First-principles data

compound & symmetry & system & functional & remark & result \\
\hline
AcFBrI & - & sulfur atom occupying a fluorine lattice site ($\mathrm{S_{F}}$) in a sheet, 1/9 substitution & PBEsol & doubtful & conduction band minimum below the vacuum level 5.7 eV \\
SrSiV$_2$O$_8$ & P$\bar{3}$ & - & PBEsol & doubtful: the cell is unstable against strain in DFT & bulk modulus K 77 GPa \\
Bi$_2$NbCaO$_8$ & Cmmm & (1 0 0) face, 10.4 Å thick & HSE06 & - & mean density of states in a window of roughly ±0.2 eV centred on E$_F$ 0.081 states/eV per atom \\
SrIr2Ge2 & I4/mmm & - & AM05 & - & mean density of states in a window of roughly ±0.4 eV centred on E$_F$ 0.292 states/eV per atom \\
nickel phosphorus triselenide (NiPSe$_3$) & C2/m & - & GAM & not the ground state & net magnetic moment μ 0.3 Bohr magnetons per atom \\
NiGeO$_3$ & R$\bar{3}$ & (0001) face, 18.2 Å thick & vdW-DF-cx & - & maximum atom-resolved spin moment 1.573 μB \\
GaNiLa$_2$O$_6$ & C2/m & neutral vacant gallium site ($\mathrm{Va_{Ga}}$), supercell size: 40 atoms & PBEsol+DMFT & - & largest paramagnetic-state d-shell local moment at long times 0.355 μB; maximum instantaneous local moment of a d shell 1.212 μB \\
Ir$_4$Mn & I4/m & (1 1 0) face, 12.7 Å thick & HISS & not the ground state; doubtful: it includes the strain energy of another functional's geometry & surface energy γ 3.4 J m⁻² \\
V3Mo3B4 & C2 & Cr substituting for V (6-fold site), 1 in 9 & r2SCAN & - & energy of substitution 1.2 eV \\
AlTi$_3$N$_2$ & P6$_3$/mmc & molybdenum atom occupying a titanium lattice site ($\mathrm{Mo_{Ti}}$) (6-fold site), 1/24 substitution & r2SCAN & - & energy of substitution 3.2 eV \\
TaNb2W3 & P4/mmm & (110) surface, 9.1 Å film & r2SCAN+SOC & - & surface energy γ 2.9 J m⁻² \\
MnSi2 & I4/mmm & - & LDA & - & mean atomic volume 11 Å^3/atom \\
Mn4Co6SiGe & Amm2 & - & PBEsol+DMFT & - & largest paramagnetic-state d-shell local moment at long times 3.509 μB; maximum instantaneous local moment of a d shell 3.676 μB \\
Ni$_6$PtCo$_2$Fe$_3$ & Pmm2 & neutral nickel-on-iron antisite defect ($\mathrm{Ni_{Fe}}$) (next to 2 Co and 10 Ni), 48-atom cell, μ$_i$ = μ$_i$(pure element) & SevenNet-0 (machine-learned potential) & - & formation energy 0.2 eV \\
PtY$_3$Mg$_3$Si$_2$ & P$\bar{6}$2m & - & PBEsol & - & lowest zone-center optical phonon frequency (negative if imaginary) 96.28 cm^-1 \\
LuLi4Ag & P6/mmm & - & SOGGA & - & formation energy 0.0 eV atom⁻¹ \\
NiRh$_3$ & Pm$\bar{3}$m & (1 1 1) face, 4.3 Å thick & LDA & - & spin polarization near E$_F$ -1.60 %; maximum atom-resolved spin moment 0.576 μB \\
copper trifluoride (CuF$_3$) & R$\bar{3}$c & gold atom occupying a copper lattice site ($\mathrm{Au_{Cu}}$), 1/8 substitution & r2SCAN & - & calculated highest occupied to lowest unoccupied eigenvalue gap 0.000 eV \\
PdLa & Pnma & - & r2SCAN & - & mean density of states in a window of roughly ±0.4 eV centred on E$_F$ 0.726 states/eV per atom \\
Zr$_4$CN$_3$ & P4/mmm & germanium atom occupying a carbon lattice site ($\mathrm{Ge_{C}}$), 1/4 substitution & LDA & doubtful: it includes the strain energy of another functional's geometry & energy of substitution 3.9 eV \\
SrAu3Ga & P4/nmm & - & PBEsol & - & mean density of states in a window of roughly ±0.4 eV centred on E$_F$ 0.340 states/eV per atom \\
Zn$_2$AuPt$_3$ & P4/mmm & neutral oxygen in an interstitial position ($\mathrm{O_{i}}$), 24-atom cell, μ$_i$ = μ$_i$(pure element) & optPBE-vdW & doubtful: it includes the strain energy of another functional's geometry & formation energy 2.5 eV \\
Si$_2$S & P2$_1$/m & - & r2SCAN+rVV10 & - & Voigt–Reuss–Hill shear modulus 30.03 GPa; modulus of elasticity (Hill average) 72.33 GPa; Poisson's ratio (Voigt–Reuss–Hill average) 0.204 \\
B$_5$PAs$_2$Sb$_2$ & Imm2 & (0 1 0) face, 6.9 Å thick & HISS & - & ionization potential 5.5 eV \\